Simulation summary

Q: What does r²SCAN+rVV10 give for zinc-blende HgSe?
A: The elongation of the equilibrium morphology is 1, the flatness of the Wulff construction is 1, the area fraction of the dominant facet family in the Wulff shape is 55 %, the weighted surface energy of the Wulff shape is 0.27 J/m^2, the formation energy of a 5-nanometer particle is -0.165 eV atom⁻¹ and the sphericity Ψ of the equilibrium particle shape is 0.94.

Task: estimate the r²SCAN+rVV10 result for TbAlGe2O7 (P21/c).
Answer: elongation of the equilibrium morphology 1.08, flatness of the Wulff construction 1.25, area fraction of the dominant facet family in the Wulff shape 24 %, weighted surface energy of the Wulff shape 1.34 J/m^2, formation energy of a 5-nanometer particle -2.603 eV atom⁻¹ and sphericity Ψ of the equilibrium particle shape 0.91

Task: estimate the r²SCAN+rVV10 result for hexagonal TaB2.
Answer: elongation of the equilibrium morphology 1, flatness of the Wulff construction 1.05, area fraction of the dominant facet family in the Wulff shape 100 %, weighted surface energy of the Wulff shape 1.851 J/m^2, formation energy of a 5-nanometer particle -0.556 eV atom⁻¹ and sphericity Ψ of the equilibrium particle shape 0.88

Q: What does r²SCAN+rVV10 give for Cu8Si (I4/mmm, no. 139)?
A: The elongation of the equilibrium morphology is 1.02, the flatness of the Wulff construction is 1, the area fraction of the dominant facet family in the Wulff shape is 51 %, the weighted surface energy of the Wulff shape is 1.856 J/m^2, the formation energy of a 5-nanometer particle is 0.133 eV atom⁻¹ and the sphericity Ψ of the equilibrium particle shape is 0.95.

Task: estimate the r²SCAN+rVV10 result for In4BiTe3 (I4/mmm, no. 139).
Answer: elongation of the equilibrium morphology 1, flatness of the Wulff construction 1.04, weighted surface energy of the Wulff shape 0.453 J/m^2, formation energy of a 5-nanometer particle -0.204 eV atom⁻¹ and sphericity Ψ of the equilibrium particle shape 0.92

Task: estimate the r2SCAN result for Co2Ir (Cm).
Answer: elongation of the equilibrium morphology 1, flatness of the Wulff construction 1.03, weighted surface energy of the Wulff shape 2.391 J/m^2, formation energy of a 5-nanometer particle 0.254 eV atom⁻¹ and sphericity Ψ of the equilibrium particle shape 0.94

Task: estimate the r²SCAN+rVV10 result for pyrochlore Hf2La2O7.
Answer: elongation of the equilibrium morphology 1, flatness of the Wulff construction 1, weighted surface energy of the Wulff shape 1.46 J/m^2, formation energy of a 5-nanometer particle -3.733 eV atom⁻¹ and sphericity Ψ of the equilibrium particle shape 0.921

Q: What does r2SCAN give for eta-Hf3N2 (R-3m, no. 166)?
A: The elongation of the equilibrium morphology is 1.12, the flatness of the Wulff construction is 1, the area fraction of the dominant facet family in the Wulff shape is 91 %, the weighted surface energy of the Wulff shape is 1.87 J/m^2, the formation energy of a 5-nanometer particle is -1.376 eV atom⁻¹ and the sphericity Ψ of the equilibrium particle shape is 0.84.

Task: estimate the r2SCAN result for AlHfAu2 (Fm-3m, no. 225).
Answer: elongation of the equilibrium morphology 1, flatness of the Wulff construction 1, weighted surface energy of the Wulff shape 1.26 J/m^2, formation energy of a 5-nanometer particle -0.349 eV atom⁻¹ and sphericity Ψ of the equilibrium particle shape 0.96

Q: What does r2SCAN give for Co2ZrSi2 (I4/mmm, no. 139)?
A: The elongation of the equilibrium morphology is 1, the flatness of the Wulff construction is 1.296, the area fraction of the dominant facet family in the Wulff shape is 41 %, the weighted surface energy of the Wulff shape is 2.33 J/m^2, the formation energy of a 5-nanometer particle is -0.497 eV atom⁻¹ and the sphericity Ψ of the equilibrium particle shape is 0.94.

Q: What does r2SCAN give for Nb5Ge3B (P63/mcm)?
A: The elongation of the equilibrium morphology is 1.04, the flatness of the Wulff construction is 1, the area fraction of the dominant facet family in the Wulff shape is 36 %, the weighted surface energy of the Wulff shape is 2.114 J/m^2, the formation energy of a 5-nanometer particle is -0.379 eV atom⁻¹ and the sphericity Ψ of the equilibrium particle shape is 0.96.

Q: What does r²SCAN+rVV10 give for Y4BCl5 (C2/m, no. 12)?
A: The elongation of the equilibrium morphology is 2.35, the flatness of the Wulff construction is 1.269, the area fraction of the dominant facet family in the Wulff shape is 43 %, the weighted surface energy of the Wulff shape is 0.41 J/m^2, the formation energy of a 5-nanometer particle is -1.912 eV atom⁻¹ and the sphericity Ψ of the equilibrium particle shape is 0.78.

Task: estimate the r²SCAN+rVV10 result for FeCo4Al (C2/m).
Answer: elongation of the equilibrium morphology 1.01, flatness of the Wulff construction 1.01, weighted surface energy of the Wulff shape 2.716 J/m^2, formation energy of a 5-nanometer particle 0.044 eV atom⁻¹ and sphericity Ψ of the equilibrium particle shape 0.94

Q: What does r2SCAN give for Chevrel-phase Mo3S4?
A: The elongation of the equilibrium morphology is 1.01, the flatness of the Wulff construction is 1, the area fraction of the dominant facet family in the Wulff shape is 73 %, the weighted surface energy of the Wulff shape is 0.47 J/m^2, the formation energy of a 5-nanometer particle is -0.710 eV atom⁻¹ and the sphericity Ψ of the equilibrium particle shape is 0.88.

Task: estimate the r²SCAN+rVV10 result for tetragonal InTe (I4/mcm, no. 140).
Answer: elongation of the equilibrium morphology 1.73, flatness of the Wulff construction 1, area fraction of the dominant facet family in the Wulff shape 31 %, weighted surface energy of the Wulff shape 0.35 J/m^2, formation energy of a 5-nanometer particle -0.280 eV atom⁻¹ and sphericity Ψ of the equilibrium particle shape 0.93

Task: estimate the r²SCAN+rVV10 result for Rh7Nb3 (C2/m, no. 12).
Answer: elongation of the equilibrium morphology 1.04, flatness of the Wulff construction 1.03, area fraction of the dominant facet family in the Wulff shape 24 %, weighted surface energy of the Wulff shape 2.888 J/m^2, formation energy of a 5-nanometer particle -0.206 eV atom⁻¹ and sphericity Ψ of the equilibrium particle shape 0.95

Q: What does r2SCAN give for Zr2Hf2O (P4/mmm, no. 123)?
A: The elongation of the equilibrium morphology is 1.02, the flatness of the Wulff construction is 1, the weighted surface energy of the Wulff shape is 1.798 J/m^2, the formation energy of a 5-nanometer particle is -0.893 eV atom⁻¹ and the sphericity Ψ of the equilibrium particle shape is 0.94.

Task: estimate the r²SCAN+U result for Cr2Ba2RbF11 (I4/mmm, no. 139).
Answer: elongation of the equilibrium morphology 1.13, flatness of the Wulff construction 1, area fraction of the dominant facet family in the Wulff shape 66 %, weighted surface energy of the Wulff shape 0.39 J/m^2, formation energy of a 5-nanometer particle -3.494 eV atom⁻¹ and sphericity Ψ of the equilibrium particle shape 0.91

Task: estimate the r2SCAN result for BiY2O2 (I4/mmm, no. 139).
Answer: elongation of the equilibrium morphology 1, flatness of the Wulff construction 1.02, area fraction of the dominant facet family in the Wulff shape 42 %, weighted surface energy of the Wulff shape 0.87 J/m^2, formation energy of a 5-nanometer particle -2.801 eV atom⁻¹ and sphericity Ψ of the equilibrium particle shape 0.92

Task: estimate the r2SCAN result for Pd5YTe (P4/mmm, no. 123).
Answer: elongation of the equilibrium morphology 1, flatness of the Wulff construction 1.688, area fraction of the dominant facet family in the Wulff shape 31 %, weighted surface energy of the Wulff shape 0.96 J/m^2, formation energy of a 5-nanometer particle -0.493 eV atom⁻¹ and sphericity Ψ of the equilibrium particle shape 0.90

Q: What does r²SCAN+U give for TaTiSbO6 (Cc, no. 9)?
A: The elongation of the equilibrium morphology is 1.14.

Task: estimate the r2SCAN result for VCa2N3 (C2/c, no. 15).
Answer: elongation of the equilibrium morphology 1.03, flatness of the Wulff construction 1.19, area fraction of the dominant facet family in the Wulff shape 36 %, weighted surface energy of the Wulff shape 1.147 J/m^2, formation energy of a 5-nanometer particle -1.276 eV atom⁻¹ and sphericity Ψ of the equilibrium particle shape 0.87

Task: estimate the r2SCAN result for Ni3B (Pnma, no. 62).
Answer: elongation of the equilibrium morphology 1.02, flatness of the Wulff construction 1.07, area fraction of the dominant facet family in the Wulff shape 13 %, weighted surface energy of the Wulff shape 2.54 J/m^2, formation energy of a 5-nanometer particle -0.063 eV atom⁻¹ and sphericity Ψ of the equilibrium particle shape 0.97

Q: What does r2SCAN give for tetragonal YOF?
A: The elongation of the equilibrium morphology is 1, the flatness of the Wulff construction is 1.08, the area fraction of the dominant facet family in the Wulff shape is 95 %, the weighted surface energy of the Wulff shape is 0.83 J/m^2, the formation energy of a 5-nanometer particle is -4.096 eV atom⁻¹ and the sphericity Ψ of the equilibrium particle shape is 0.86.